Calculated properties

When ordered ScGa0.5Al1.5 in R-3m is calculated with PET-MAD-S 1.6 (machine-learned potential), the lowest q = 0 optical phonon frequency ν_opt (minus sign if imaginary) is 134.3 cm^-1.
When TaTiSi2 in R-3m is calculated with r2SCAN, the mean density of states in a window of roughly ±0.2 eV centred on EF is 0.559 states/eV per atom and the mean Fermi velocity ⟨vF⟩ is 4.401 10⁵ m/s.
We ran r2SCAN+rVV10 on Cd4Bi2O in I4/mmm (remark: doubtful: it includes the strain energy of another functional's geometry) and found that its enthalpy of formation is -0.21 eV atom⁻¹.
When La2Pt2Pd2P3 in I-4m2 is calculated with PET-MAD-S 1.6 (machine-learned potential), the C44 is 35.24 GPa, the Poisson's ratio (Hill) is 0.341, the longitudinal wave velocity of the polycrystalline aggregate is 4.370 km/s, the polycrystalline shear wave velocity is 2.146 km/s and the Debye temperature ΘD from the average sound velocity is 269.2 K.
We ran PBEsol on Rb2LaInO4 in P2/m (fixed Rb2LaYO4 cell) and found that its electron effective mass m* is 0.31 m_0.
When Ba2NiZn3Si2 in P3m1 is calculated with r2SCAN+rVV10, the mean density of states in a window of roughly ±0.2 eV centred on EF is 0.414 states/eV per atom.
We ran rev-vdW-DF2 on Pb4SSe2Te in C2/m ((001) plane strained biaxially by +1.5%) (remark: doubtful) and found that its electron effective mass m* is 0.13 m_0.
We ran PBEsol on Ca4AsS2Cl in I4/mmm and found that its mh* (harmonic average over directions) is 0.478 m_0, its Hill-averaged shear modulus GH is 34.64 GPa, its isotropic Young's modulus in the Voigt–Reuss–Hill (VRH) scheme is 84.80 GPa, its C11 is 124.1 GPa and its C12 is 19.55 GPa.
We ran optPBE-vdW on MnNi2In3 in P4/mmm and found that its magnetic moment is 0.00 μ_B/atom.
We ran SevenNet-0 (machine-learned potential) on AgZn2GaO4 in Ama2 and found that its volume per atom is 13.3 Å³/atom.
We ran PBEsol+SOC on FePt2Pd in Pmmm (fixed FePt2Ni cell) and found that its magnetic moment is 0.85 μ_B/atom.
We ran HSE06 on AlGaS2Te in Imm2 and found that its calculated Eg is 2.94 eV.